First-principles data

Calculations on a (100) slab of cerium disulfide (P4/nmm) (8.0 Å thin film) with HSE06 (remark: doubtful: this k-mesh is coarse for a metal) yield an ionization potential (IP) of 6.9 eV. With PBEsol, we obtain for a cadmium-on-sodium substitution (Cd_Na) (site 1 of 2) in sodium tetrathiotantalate (I-42m) (1 out of 15) (remark: doubtful: the moment doesn't fit the electron count, so bands are partly filled on this k-mesh) a total spin magnetic moment of the cell of 0.750 μB and a maximum atom-resolved spin moment of 0.091 μB. Calculations on TaVGe (P-62m) with HSE06 yield an electronic density of states near the Fermi level (within about 0.4 eV) of 0.174 states/eV per atom, a spin polarization ratio near the Fermi energy of -17.32 % and a maximum atom-resolved spin moment of 1.669 μB. Calculations on W substituting for Cr in V4CrMn3 (P4/mmm) (1 in 4) with HISS (remark: doubtful: the average over energy may be far from the value at the Fermi level itself, and can even change the other way) yield an electronic density of states near the Fermi level (within about 0.4 eV) of 0.325 states/eV per atom. With PET-OMat-S (machine-learned potential), we obtain for a hafnium-on-scandium substitution (Hf_Sc) in wolframite-type scandium niobate (1 out of 4) a substitution energy E_sub of 0.1 eV. With rev-vdW-DF2, we obtain for a neutral aluminum-on-boron antisite (Al_B) in Ru4Al3B2 (P4/mmm) (36-site supercell) an electronic density of states near the Fermi level (within about 0.4 eV) of 0.297 states/eV per atom. Calculations on a tungsten-on-hafnium substitution (W_Hf) in HfZrNbN3 (P-6m2) (1 out of 8) with HSE06 yield a substitution energy E_sub of 3.4 eV. With r2SCAN, we obtain for the (10-10) surface of Mg4AuZn3 (R-3m) (4.0 Å film) (remark: doubtful) an electronic density of states near the Fermi level (within about 0.2 eV) of 0.375 states/eV per atom. With r2SCAN, we obtain for a boron-on-carbon substitution (B_C) in Ge5Si2C (Cmm2) (1 out of 4) a substitution energy E_sub of -1.3 eV. Calculations on a (010)-oriented slab of YPt2In (ca. 9 Å thick, in the ordered crystal's own setting, outermost In sites occupied by Cd) with PBEsol yield an electronic density of states near the Fermi level (within about 0.2 eV) of 0.535 states/eV per atom. With r2SCAN+D3(BJ), we obtain for Ta4Mo (I4/m) an electronic density of states near the Fermi level (within about 0.2 eV) of 0.972 states/eV per atom. With HSE06, we obtain for Nb2Mn3Rh (P6_3/mmc) an electronic density of states near the Fermi level (within about 0.4 eV) of 0.594 states/eV per atom. Calculations on a (100) slab of Ca2SnS4 (Pbam) (7.0 Å thin film) with PBEsol yield a specific surface energy of 0.9 J m-2. Calculations on CaSn3Se4 (Pm-3m) with vdW-DF3-opt2 yield a mean atomic volume of 27 Å³/atom. With PBEsol, we obtain for a (100) slab of Cu2SiSe3 (Cmc2_1) (5.7 Å thin film) an ionization potential (IP) of 4.9 eV. With HSE06, we obtain for Na2CdSnBr6 (R3) a unit-cell parameter a of 7.381 Å and a cell parameter along the c axis of 19.91 Å. Calculations on F substituting for N in MoN (Pm-3m) (1 in 12) with r2SCAN yield an electronic density of states near the Fermi level (within about 0.4 eV) of 0.387 states/eV per atom. With GAM, we obtain for AgIn8 (I4/mmm) (remark: doubtful: it includes the strain energy of another functional's geometry) a ΔEf of 0.0 eV per atom. With LDA, we obtain for a 2D sheet of Sn4PtS10 (C2/m) (layer number N = 1) a conduction-band effective mass of 0.46 mₑ. With MVS, we obtain for a neutral missing palladium atom (v_Pd) in Ca2Pd3Ga (R-3m) (24-site supercell) an electronic density of states near the Fermi level (within about 0.4 eV) of 0.408 states/eV per atom. Calculations on a neutral tantalum-on-aluminum antisite (Ta_Al) (next to 8 Ru) in Ta2Ru3IrAl2 (P4mm) (32-atom simulation cell, with respect to the elemental phases) with r2SCAN yield a defect formation energy of 1.4 eV. Calculations on a neutral missing zinc atom (v_Zn) (next to 3 Pd, 4 Pt and 1 Zn) in Pt3Pd2Zn4 (P-3m1) (36-site supercell) with HSE06 yield an electronic density of states near the Fermi level (within about 0.4 eV) of 0.260 states/eV per atom. With r2SCAN, we obtain for a (100) slab of Hf2Ir (I4/mmm) (8.1 Å thin film) a specific surface energy of 2.6 J m-2. Calculations on a silicon-on-aluminum substitution (Si_Al) (site 1 of 3) in TiAl2 (Cmmm) (1 out of 24) with BLYP yield an electronic density of states near the Fermi level (within about 0.4 eV) of 0.469 states/eV per atom.